DFT results

PET-OMAD-S (machine-learned potential) gives HfSiCSn (Cm) (at 0.5 GPa) a volume per atom of 18 Å^3/atom.